{"compound": "reaction of CoCl2 with SiHCl3 to form Co(SiCl3)Cl and HCl in the gas phase", "method": "ωB97X-D3(BJ)", "bond length r(Co–Cl) (reactant 1, reacting bond) [Å]": 2.09, "Mayer bond order of the first reactant's reacting cobalt–chlorine bond": 1.13, "net charge on the Co atom in reactant 1 by Hirshfeld partitioning [e]": 0.44, "d(H–Si) of the reacting bond in the second reactant [Å]": 1.47, "Mayer bond order in reactant 2 of the H–Si bond involved in the reaction": 0.94}
{"compound": "precursor complex for the gas-phase CoCl2 + SiCl2 → Co(SiCl3)Cl insertion", "system": "quartet spin state", "method": "ωB97X-D3(BJ)", "Co–Cl separation for the bond that undergoes scission in the reaction [Å]": 2.39, "Mayer bond order (MBO) of the Co–Cl bond cleaved during the reaction": 0.45, "Co–Si separation for the bond created by the reaction [Å]": 2.85, "MBO(Co–Si) for the bond formed during the reaction": 0.10, "Si–Cl separation for the bond created by the reaction [Å]": 2.24, "MBO(Si–Cl) for the bond formed during the reaction": 0.81}